Computed values

Compound; Symmetry; System; Functional; Result
Ni6GaAl; P4/mmm; +3% biaxial strain in the (001) plane; GGA-PBEsol; "DOS near EF (about ±0.2 eV) 0.977 states/eV per atom; spin polarisation near the Fermi level -36.70 %; highest spin magnetic moment among all atomic sites 0.243 μB; E(ε) − E(0) 11.35 meV atom⁻¹; mean in-plane stress σ∥ (positive = tensile) 4.994 GPa"
trigonal Pb₂SiGe₃; P3m1; +3% biaxial strain in the (0001) plane, other dimensions held; GGA-PBE; "DOS near EF (about ±0.2 eV) 0.193 states/eV per atom; mean in-plane stress σ∥ (positive = tensile) 2.553 GPa"
β-Pt₂Si; -; +1.5% uniaxial strain along [1-100]; GGA-PBEsol; "DOS near EF (about ±0.2 eV) 0.197 states/eV per atom; E(ε) − E(0) 0.690 meV atom⁻¹; tension-positive uniaxial stress 1.195 GPa"
A15 AlNb₃; -; -3% biaxial strain in the (001) plane; revPBE; DOS near EF (about ±0.2 eV) 1.186 states/eV per atom